Computed values

| formula | symmetry | method | result |
|---|---|---|---|
| CeRuAsO | P4/nmm | DFT-r2SCAN | dNN(Ce–O) 2.36 Å; dNN(Ru–As) 2.41 Å |
| AsF3O | P1, No. 1 | r2SCAN+rVV10 | dNN(As–F) 1.66 Å; dNN(As–O) 1.66 Å |
| AgCr2Se4 | Fd-3m, No. 227 | DFT-r2SCAN | dNN(Cr–Se) 2.53 Å; dNN(Ag–Se) 2.56 Å |
| orthorhombic FeHoO3 | - | r2SCAN+U | dNN(Fe–O) 2.00 Å; dNN(Ho–O) 2.21 Å |